First-principles data

Pd8AsS2 (space group C2/m) by DFT-r2SCAN => Bader partial charge averaged over Pd sites 0.07 e, Bader partial charge averaged over As sites 0.20 e, Bader partial charge averaged over S sites -0.36 e
orthorhombic Y₅AlBi₂ (space group Pnma, orthorhombic) by r2SCAN+rVV10 => Bader partial charge averaged over Y sites 1.26 e, Bader partial charge averaged over Al sites -2.37 e, Bader partial charge averaged over Bi sites -1.95 e